Computed values

Calculations on In2GaAs2Sb in Imm2 with DFT (r2SCAN) yield a lattice parameter a of 4.330 Å, a unit-cell parameter b of 12.91 Å, a c of 6.129 Å, a density ρ of 5.536 g/cm3, an avg. NN distance r_NN of 2.556 Å and a shortest interatomic contact of 2.464 Å.